formula, symmetry, system, method, remark, result
V5Mn2B7, Cmmm, -, DFT-PBE, -, formation energy -0.2 eV atom⁻¹
RuTiCN, P3m1, -, DFT-PBE, doubtful: it includes the strain energy of another functional's geometry, formation energy -0.5 eV atom⁻¹
Cd2SbCl, "R-3m, #166", -, DFT-PBE, -, N(E) within ~0.2 eV of E_F 0.277 states/eV per atom; mean carrier speed at the Fermi energy 6.797 10⁵ m/s
HgZn3Te4, P3m1, -, DFT-PBE, -, formation energy -0.4 eV atom⁻¹
BaSrTi2O6, "P4/mmm, #123", at the lattice parameters of BaSrHf2O6, DFT-PBE, -, average nearest-neighbor distance ⟨d_NN⟩ 2.239 Å; average Ti-site bond length (6 nearest neighbors) 2.083 Å
TiTaO4, "P-421m, #113", (001)-plane biaxial strain: -2.25%, AM05, -, magnetization M 0.2 Bohr magnetons per atom
Al5GaP6, "P31m, #157", +1.6% biaxial (0001) strain at constant perpendicular cell length, DFT-HSE06, -, theoretical energy gap 2.5 eV
MnVN2, R-3m, -, DFT-PBE, -, magnetization M 0.8 Bohr magnetons per atom
Ge, -, 2D form, PET-OMAD-S (machine-learned potential), -, lowest zone-center optical phonon frequency (negative if imaginary) -104.2 1/cm
La4TiCAs4, P-6m2, -, PET-OMat-S (machine-learned potential), without LO-TO splitting, highest phonon wavenumber at q = 0 (without LO–TO splitting) 416 1/cm
MgAg2, "Immm, #71", -2.25% strain applied along the [001] axis, PET-MAD-S 1.6 (machine-learned potential), -, lowest zone-center optical phonon frequency (negative if imaginary) 103.5 1/cm
TaWO4, "Cmmm, #65", -, DFT-r2SCAN, -, ρ_calc 10.37 g cm⁻³; average nearest-neighbor distance ⟨d_NN⟩ 1.993 Å; a-axis lattice constant 7.023 Å; lattice parameter b 7.069 Å; c-axis lattice parameter 2.766 Å; average W-site bond length (6 nearest neighbors) 2.031 Å
Ga2SeS, "P-6m2, #187", -1% strain applied along the [1-100] axis, PBE+D3(BJ), -, electron effective mass 0.17 m_e
WMoS2Se2, "Pm, #6", +3% biaxial (001) strain at constant perpendicular cell length, rev-vdW-DF2, -, energy relative to the unstrained structure 24.91 meV atom⁻¹; mean in-plane stress (negative in compression) 6.672 GPa
TiPdSi, "F222, #22", -, revPBE, -, theoretical energy gap 0.0 eV
CdHgSSe, "R3m, #160", +1.6% strain applied along the [0001] axis, DFT (LDA), without LO-TO splitting, highest phonon wavenumber at q = 0 (without LO–TO splitting) 260 1/cm